{"formula": "Sc-substituted GaN (P63mc, Ga-site dopant fraction 6.25%, dopant concentration 2.7×10²¹ cm⁻³)", "case": "periodic array of neutral dopants, at the undoped r2SCAN lattice, no spin-orbit coupling", "xc": "r2SCAN", "remark": "not checked against measurements", "VBM shift upon doping, with host-core alignment [eV]": -0.094, "unfolded spectral weight of the valence band maximum [%]": 91, "proportion of the VBM wavefunction residing on Sc [%]": 1.0, "shift of the conduction band minimum on doping, referenced to the host atomic cores [eV]": 0.112, "Bloch spectral weight of the CB edge [%]": 96, "proportion of the CBM wavefunction residing on Sc [%]": 0.8}
{"formula": "AlAs (F-43m) with Ge on 1.56% of the Al sites (3.4×10²⁰ cm⁻³)", "case": "periodic array of neutral dopants, at the undoped r2SCAN lattice, no spin-orbit coupling", "xc": "TASK on r2SCAN geometries", "remark": "not checked against measurements", "VBM shift upon doping, with host-core alignment [eV]": -0.006, "unfolded spectral weight of the valence band maximum [%]": 100, "proportion of the VBM wavefunction residing on Ge [%]": 0.4, "minority-minus-majority spin splitting of the valence band maximum (VBM) [eV]": 0.009, "shift of the conduction band minimum on doping, referenced to the host atomic cores [eV]": -0.013, "Bloch spectral weight of the CB edge [%]": 99}
{"formula": "Zr-doped GaAs (F-43m, 3.4×10²⁰ cm⁻³, 1.56% of Ga sites substituted)", "case": "periodic array of neutral dopants, at the undoped r2SCAN lattice, no spin-orbit coupling", "xc": "TASK on r2SCAN geometries", "remark": "not checked against measurements", "VBM shift upon doping, with host-core alignment [eV]": -0.048, "unfolded spectral weight of the valence band maximum [%]": 97, "proportion of the VBM wavefunction residing on Zr [%]": 1.1, "minority-minus-majority spin splitting of the valence band maximum (VBM) [eV]": 0.007, "shift of the conduction band minimum on doping, referenced to the host atomic cores [eV]": 0.018, "Bloch spectral weight of the CB edge [%]": 95}
{"formula": "2H-CdS (P6₃mc) doped with I at 6.25% of the S sites (1.2×10²¹ I per cm³)", "case": "periodic array of neutral dopants, at the undoped r2SCAN+rVV10 lattice, no spin-orbit coupling", "xc": "TASK on r2SCAN geometries", "remark": "not checked against measurements", "VBM shift upon doping, with host-core alignment [eV]": -0.025, "unfolded spectral weight of the valence band maximum [%]": 92, "proportion of the VBM wavefunction residing on I [%]": 1.4, "shift of the conduction band minimum on doping, referenced to the host atomic cores [eV]": -0.162, "Bloch spectral weight of the CB edge [%]": 93, "proportion of the CBM wavefunction residing on I [%]": 1.0}
{"formula": "Si-doped rutile GeO2 (P42/mnm) with 2.08% of the Ge sites substituted (7.5×10²⁰ cm⁻³)", "case": "periodic array of neutral dopants, at the undoped r2SCAN lattice, no spin-orbit coupling", "xc": "r2SCAN", "remark": "not checked against measurements", "VBM shift upon doping, with host-core alignment [eV]": 0.014, "unfolded spectral weight of the valence band maximum [%]": 99, "proportion of the VBM wavefunction residing on Si [%]": 0.0, "shift of the conduction band minimum on doping, referenced to the host atomic cores [eV]": 0.015, "Bloch spectral weight of the CB edge [%]": 100, "proportion of the CBM wavefunction residing on Si [%]": 0.6}
{"formula": "MgZnO2(Pmc21):In_Zn 6.25%, 1.3×10²¹ cm⁻³", "case": "ordered alloy, periodic array of neutral dopants, at the undoped r2SCAN lattice, no spin-orbit coupling", "xc": "r2SCAN", "remark": "not checked against measurements", "VBM shift upon doping, with host-core alignment [eV]": -0.044, "unfolded spectral weight of the valence band maximum [%]": 95, "proportion of the VBM wavefunction residing on In [%]": 0.1, "shift of the conduction band minimum on doping, referenced to the host atomic cores [eV]": -0.234, "Bloch spectral weight of the CB edge [%]": 96, "proportion of the CBM wavefunction residing on In [%]": 12}
{"formula": "S-site-doped 2H-MoS2 (P63/mmc) with an atomic ratio Cl/(S + Cl) of 1% (3.7×10²⁰ cm⁻³)", "case": "bulk layered crystal, periodic array of neutral dopants, at the undoped r2SCAN+rVV10 lattice, site symmetry m, no spin-orbit coupling", "xc": "r2SCAN on r2SCAN+rVV10 geometries", "remark": "not checked against measurements; another form is close in energy, and other methods may prefer it", "VBM shift upon doping, with host-core alignment [eV]": -0.008, "unfolded spectral weight of the valence band maximum [%]": 99, "proportion of the VBM wavefunction residing on Cl [%]": 0.1, "minority-minus-majority spin splitting of the valence band maximum (VBM) [eV]": 0.010, "shift of the conduction band minimum on doping, referenced to the host atomic cores [eV]": -0.016, "Bloch spectral weight of the CB edge [%]": 85}
{"formula": "C-doped AlAs (F-43m, 3.4×10²⁰ cm⁻³, 1.56% of Al sites substituted)", "case": "periodic array of neutral dopants, at the undoped r2SCAN lattice, no spin-orbit coupling", "xc": "LAK on r2SCAN geometries", "remark": "not checked against measurements", "VBM shift upon doping, with host-core alignment [eV]": 0.011, "unfolded spectral weight of the valence band maximum [%]": 99, "proportion of the VBM wavefunction residing on C [%]": 0.3, "minority-minus-majority spin splitting of the valence band maximum (VBM) [eV]": 0.008, "shift of the conduction band minimum on doping, referenced to the host atomic cores [eV]": -0.016, "Bloch spectral weight of the CB edge [%]": 93}
{"formula": "InAlP2 (P-4m2) with 1.56% of the P sites occupied by C (3.4×10²⁰ cm⁻³)", "case": "ordered alloy, periodic array of neutral dopants, at the undoped r2SCAN lattice, no spin-orbit coupling", "xc": "LAK on r2SCAN geometries", "remark": "not checked against measurements", "VBM shift upon doping, with host-core alignment [eV]": 0.037, "unfolded spectral weight of the valence band maximum [%]": 98, "proportion of the VBM wavefunction residing on C [%]": 1.9, "shift of the conduction band minimum on doping, referenced to the host atomic cores [eV]": 0.025, "Bloch spectral weight of the CB edge [%]": 99, "proportion of the CBM wavefunction residing on C [%]": 0.7}
{"formula": "ZnO:Cd (P6_3mc, N_Cd = 5.9×10²⁰ cm⁻³, substitutional on 1.39% of the Zn sublattice)", "case": "periodic array of neutral dopants, at the undoped r2SCAN lattice, no spin-orbit coupling", "xc": "TASK on r2SCAN geometries", "remark": "not checked against measurements", "VBM shift upon doping, with host-core alignment [eV]": 0.010, "unfolded spectral weight of the valence band maximum [%]": 99, "proportion of the VBM wavefunction residing on Cd [%]": 0.3, "shift of the conduction band minimum on doping, referenced to the host atomic cores [eV]": -0.017, "Bloch spectral weight of the CB edge [%]": 100, "proportion of the CBM wavefunction residing on Cd [%]": 2.0}
{"formula": "α-phase Ga2O3 (R-3c) where Cl occupies 1.04% of the O sites, dopant density 6.5 × 10²⁰ cm⁻³", "case": "periodic array of neutral dopants, at the undoped r2SCAN lattice, no spin-orbit coupling", "xc": "TASK on r2SCAN geometries", "remark": "not checked against measurements", "VBM shift upon doping, with host-core alignment [eV]": -0.011, "unfolded spectral weight of the valence band maximum [%]": 98, "proportion of the VBM wavefunction residing on Cl [%]": 0.7, "shift of the conduction band minimum on doping, referenced to the host atomic cores [eV]": -0.009, "Bloch spectral weight of the CB edge [%]": 99, "proportion of the CBM wavefunction residing on Cl [%]": 0.5}
{"formula": "Mg-substituted BAs (F-43m, B-site dopant fraction 3.12%, dopant concentration 1.1×10²¹ cm⁻³)", "case": "periodic array of neutral dopants, at the undoped r2SCAN lattice, no spin-orbit coupling", "xc": "r2SCAN", "remark": "not checked against measurements", "VBM shift upon doping, with host-core alignment [eV]": 0.247, "unfolded spectral weight of the valence band maximum [%]": 81, "proportion of the VBM wavefunction residing on Mg [%]": 1.8, "shift of the conduction band minimum on doping, referenced to the host atomic cores [eV]": 0.069, "Bloch spectral weight of the CB edge [%]": 94, "proportion of the CBM wavefunction residing on Mg [%]": 0.7}
{"formula": "2H-CdSe (P6₃mc) doped with Cl at 6.25% of the Se sites (1.1×10²¹ Cl per cm³)", "case": "periodic array of neutral dopants, at the undoped r2SCAN+rVV10 lattice, no spin-orbit coupling", "xc": "LAK on r2SCAN geometries", "remark": "not checked against measurements", "VBM shift upon doping, with host-core alignment [eV]": -0.056, "unfolded spectral weight of the valence band maximum [%]": 86, "proportion of the VBM wavefunction residing on Cl [%]": 0.3, "shift of the conduction band minimum on doping, referenced to the host atomic cores [eV]": -0.169, "Bloch spectral weight of the CB edge [%]": 97, "proportion of the CBM wavefunction residing on Cl [%]": 2.4}
{"formula": "InGaZnO4:Te (R3m, 11.1% substitution on the Ga site, [Te] = 1.4×10²¹ cm⁻³)", "case": "crystal with Ga and Zn in separate layers, periodic array of neutral dopants, at the undoped r2SCAN lattice, site symmetry m, no spin-orbit coupling", "xc": "r2SCAN", "remark": "not checked against measurements; another form is close in energy, and other methods may prefer it", "VBM shift upon doping, with host-core alignment [eV]": 0.006, "unfolded spectral weight of the valence band maximum [%]": 88, "proportion of the VBM wavefunction residing on Te [%]": 0.6, "minority-minus-majority spin splitting of the valence band maximum (VBM) [eV]": 0.011}
{"formula": "Li-doped CdTe (F-43m, 9.0×10²⁰ cm⁻³, 6.25% of Cd sites substituted)", "case": "periodic array of neutral dopants, at the undoped r2SCAN+rVV10 lattice, no spin-orbit coupling", "xc": "HSE06 on r2SCAN geometries", "remark": "not checked against measurements", "VBM shift upon doping, with host-core alignment [eV]": 0.061, "unfolded spectral weight of the valence band maximum [%]": 98, "proportion of the VBM wavefunction residing on Li [%]": 0.4, "shift of the conduction band minimum on doping, referenced to the host atomic cores [eV]": 0.174, "Bloch spectral weight of the CB edge [%]": 96, "proportion of the CBM wavefunction residing on Li [%]": 0.7}
{"formula": "InGaZnO4:Sc (R3m, 11.1% substitution on the Zn site, [Sc] = 1.4×10²¹ cm⁻³)", "case": "crystal with Ga and Zn in separate layers, periodic array of neutral dopants, at the undoped r2SCAN lattice, no spin-orbit coupling", "xc": "HSE06 on r2SCAN geometries", "remark": "not checked against measurements", "VBM shift upon doping, with host-core alignment [eV]": -0.158, "unfolded spectral weight of the valence band maximum [%]": 72, "proportion of the VBM wavefunction residing on Sc [%]": 0.4, "shift of the conduction band minimum on doping, referenced to the host atomic cores [eV]": -0.129, "Bloch spectral weight of the CB edge [%]": 99, "proportion of the CBM wavefunction residing on Sc [%]": 0.7}
{"formula": "ZnO:Ca (P6_3mc, N_Ca = 5.9×10²⁰ cm⁻³, substitutional on 1.39% of the Zn sublattice)", "case": "periodic array of neutral dopants, at the undoped r2SCAN lattice, no spin-orbit coupling", "xc": "TASK on r2SCAN geometries", "remark": "not checked against measurements", "VBM shift upon doping, with host-core alignment [eV]": -0.001, "unfolded spectral weight of the valence band maximum [%]": 98, "proportion of the VBM wavefunction residing on Ca [%]": 0.1, "shift of the conduction band minimum on doping, referenced to the host atomic cores [eV]": 0.048, "Bloch spectral weight of the CB edge [%]": 98, "proportion of the CBM wavefunction residing on Ca [%]": 0.2}
{"formula": "rutile GeO2 (P42/mnm) with H at 3.12% of the O positions and a dopant density of 2.2 × 10²¹ /cm³", "case": "periodic array of neutral dopants, at the undoped r2SCAN lattice, no spin-orbit coupling", "xc": "TASK on r2SCAN geometries", "remark": "not checked against measurements; its carriers are neither clearly free nor bound", "VBM shift upon doping, with host-core alignment [eV]": -0.097, "unfolded spectral weight of the valence band maximum [%]": 94, "proportion of the VBM wavefunction residing on H [%]": 0.0, "shift of the conduction band minimum on doping, referenced to the host atomic cores [eV]": 0.309, "Bloch spectral weight of the CB edge [%]": 93, "proportion of the CBM wavefunction residing on H [%]": 1.9}
{"formula": "As-doped ZnTe (F-43m, 2.8×10²⁰ cm⁻³, 1.56% of Te sites substituted)", "case": "periodic array of neutral dopants, at the undoped r2SCAN+rVV10 lattice, no spin-orbit coupling", "xc": "LAK on r2SCAN geometries", "remark": "not checked against measurements", "VBM shift upon doping, with host-core alignment [eV]": 0.050, "unfolded spectral weight of the valence band maximum [%]": 95, "proportion of the VBM wavefunction residing on As [%]": 3.2, "shift of the conduction band minimum on doping, referenced to the host atomic cores [eV]": 0.009, "Bloch spectral weight of the CB edge [%]": 100, "proportion of the CBM wavefunction residing on As [%]": 0.8}
{"formula": "C-substituted BP (F-43m, B-site dopant fraction 3.12%, dopant concentration 1.3×10²¹ cm⁻³)", "case": "periodic array of neutral dopants, at the undoped r2SCAN lattice, no spin-orbit coupling", "xc": "HSE06 on r2SCAN geometries", "remark": "not checked against measurements", "VBM shift upon doping, with host-core alignment [eV]": -0.071, "unfolded spectral weight of the valence band maximum [%]": 99, "proportion of the VBM wavefunction residing on C [%]": 1.1, "shift of the conduction band minimum on doping, referenced to the host atomic cores [eV]": -0.139, "Bloch spectral weight of the CB edge [%]": 94, "proportion of the CBM wavefunction residing on C [%]": 4.2}
{"formula": "germanium-doped α-Ga2O3 (R-3c), 6.25% Ga-site substitution, 2.6×10²¹ cm⁻³", "case": "periodic array of neutral dopants, at the undoped r2SCAN lattice, no spin-orbit coupling", "xc": "TASK on r2SCAN geometries", "remark": "not checked against measurements", "VBM shift upon doping, with host-core alignment [eV]": -0.077, "unfolded spectral weight of the valence band maximum [%]": 97, "proportion of the VBM wavefunction residing on Ge [%]": 0.1, "shift of the conduction band minimum on doping, referenced to the host atomic cores [eV]": -0.329, "Bloch spectral weight of the CB edge [%]": 96, "proportion of the CBM wavefunction residing on Ge [%]": 7.9}
{"formula": "Y-doped GaAs (F-43m, 3.4×10²⁰ cm⁻³, 1.56% of Ga sites substituted)", "case": "periodic array of neutral dopants, at the undoped r2SCAN lattice, no spin-orbit coupling", "xc": "TASK on r2SCAN geometries", "remark": "not checked against measurements", "VBM shift upon doping, with host-core alignment [eV]": -0.028, "unfolded spectral weight of the valence band maximum [%]": 99, "proportion of the VBM wavefunction residing on Y [%]": 1.4, "shift of the conduction band minimum on doping, referenced to the host atomic cores [eV]": 0.012, "Bloch spectral weight of the CB edge [%]": 95, "proportion of the CBM wavefunction residing on Y [%]": 0.0}
{"formula": "γ-InSe in space group R3m with Cd on 6.25% of its In sites, N(Cd) = 1.1×10²¹ cm⁻³", "case": "bulk layered crystal, periodic array of neutral dopants, site beside 3 Se and 1 In (in its layer's lower half, along z), at the undoped r2SCAN+rVV10 lattice, site symmetry 3m, no spin-orbit coupling", "xc": "r2SCAN on r2SCAN+rVV10 geometries", "remark": "not checked against measurements; another form is close in energy, and other methods may prefer it", "VBM shift upon doping, with host-core alignment [eV]": 0.157, "unfolded spectral weight of the valence band maximum [%]": 95, "proportion of the VBM wavefunction residing on Cd [%]": 2.6, "minority-minus-majority spin splitting of the valence band maximum (VBM) [eV]": 0.054, "shift of the conduction band minimum on doping, referenced to the host atomic cores [eV]": 0.094, "Bloch spectral weight of the CB edge [%]": 95}
{"formula": "S-doped AlAs (F-43m, 6.8×10²⁰ cm⁻³, 3.12% of As sites substituted)", "case": "periodic array of neutral dopants, at the undoped r2SCAN lattice, no spin-orbit coupling", "xc": "HSE06 on r2SCAN geometries", "remark": "not checked against measurements", "VBM shift upon doping, with host-core alignment [eV]": -0.057, "unfolded spectral weight of the valence band maximum [%]": 97, "proportion of the VBM wavefunction residing on S [%]": 0.9, "shift of the conduction band minimum on doping, referenced to the host atomic cores [eV]": -0.065, "Bloch spectral weight of the CB edge [%]": 97, "proportion of the CBM wavefunction residing on S [%]": 3.2}